DFT results

alpha-Si3N4 [P31c], Se on N's site, on the 6c site with 3 Si neighbours at a mean 1.73 Å; DD-RSH-CAM; distance from the Se atom to its nearest neighbour, Si (charge -4) 2.44 Å; displacement of the Se atom from the lattice site (charge -4) 2.23 Å